- MoHfSe3Te (P3m1): PBE+D3(BJ) formation energy -0.7 eV/atom
- In$_{2}$AsSb (P3m1): LDA (remark: doubtful: it includes the strain energy of another functional's geometry) formation energy -0.1 eV/atom
- As$_{4}$S$_{3}$Te$_{3}$ (C2/m): r²SCAN (remark: doubtful: it includes the strain energy of another functional's geometry) formation energy 0.0 eV/atom
- Sc2Bi2As3I3 (C2/m): PBE+D3(BJ) formation energy -0.8 eV/atom